AgGeHgNaSSe₃ (space group P1); DFT-HSE06 (remark: doubtful: the cell and its end members may not have kept one structure); energy of mixing from Ag2HgGeSSe3 and Na2HgGeSSe3 in the Cm structure 1.737 meV/atom